Simulation summary

DD-RSH-CAM run on monoclinic HfO₂, Pb_Hf (remark: this charge state isn't settled) finished: shortest Pb–O separation, defect charge +2 = 2.07 Å, displacement of Pb from the lattice site in charge state +2 = 0.21 Å, shortest Pb–O separation, defect charge 0 = 2.08 Å, displacement of Pb from the lattice site in charge state 0 = 0.04 Å, shortest Pb–O separation, defect charge -2 = 2.22 Å, displacement of Pb from the lattice site in charge state -2 = 0.12 Å